Computed values

crystal  symmetry  system  method  remark  result
Au5Al  P-62m, no. 189  -  PET-OMat-S (machine-learned potential)  -  wavenumber of the lowest-lying optical phonon at the Brillouin zone centre (negative if imaginary) 47.09 1/cm
Sc2HfC2  Immm, no. 71  -  DFT-PBEsol  -  wavenumber of the lowest-lying optical phonon at the Brillouin zone centre (negative if imaginary) 140.6 1/cm
Cu2Sn2As3Sb  C2  -  DFT-PBEsol  -  wavenumber of the lowest-lying optical phonon at the Brillouin zone centre (negative if imaginary) 55.14 1/cm
TiMo2Si2C5  P3m1, no. 156  -  PET-MAD-S 1.6 (machine-learned potential)  -  wavenumber of the lowest-lying optical phonon at the Brillouin zone centre (negative if imaginary) 65.12 1/cm
Mg3LaAl8  P3m1, no. 156  -  DFT-PBEsol  -  wavenumber of the lowest-lying optical phonon at the Brillouin zone centre (negative if imaginary) 99.95 1/cm; ab-plane electron-phonon resistivity at room temperature 18.34 μΩ·cm; c-axis electron-phonon resistivity at room temperature 36.82 μΩ·cm; e-ph coupling constant 0.349; electronic mean free path at room temperature 9.099 nm
LiCu2BiS4  I-42m, no. 121  ε_biax = +0.75% in the (001) plane  DFT-HSE06  -  wavenumber of the lowest-lying optical phonon at the Brillouin zone centre (negative if imaginary) 69.20 1/cm
AgCuAl  P-6m2, no. 187  -  DFT-PBEsol  -  wavenumber of the lowest-lying optical phonon at the Brillouin zone centre (negative if imaginary) -55.64 1/cm
Mg2LiAlSe4  Cm, no. 8  -  DFT-PBEsol  -  wavenumber of the lowest-lying optical phonon at the Brillouin zone centre (negative if imaginary) 45.96 1/cm; average high-frequency dielectric constant 4.982; direction-averaged n(0) 2.232
YSc3In2N6  P3m1, no. 156  -  DFT-PBEsol  -  wavenumber of the lowest-lying optical phonon at the Brillouin zone centre (negative if imaginary) 76.40 1/cm
CsHgF  P4/nmm, no. 129  -  DFT-PBEsol  -  wavenumber of the lowest-lying optical phonon at the Brillouin zone centre (negative if imaginary) 20.99 1/cm; average high-frequency dielectric constant 6.246; direction-averaged n(0) 2.499
In2Te  C2/m, no. 12  -  DFT (LDA)  doubtful  wavenumber of the lowest-lying optical phonon at the Brillouin zone centre (negative if imaginary) 23.38 1/cm
beta-HfMo2O8  -  under uniaxial strain of -3% in the [100] direction  DFT-r2SCAN  -  wavenumber of the lowest-lying optical phonon at the Brillouin zone centre (negative if imaginary) 72.60 1/cm